DFT results

Crystal & Symmetry & Method & Remark & Static dielectric constant \\
\hline
Li4CdN2 & #12 & DFT (PBEsol) & doubtful: it relaxed to a cell whose proportions differ from the given one's by over 8% & 11.1 \\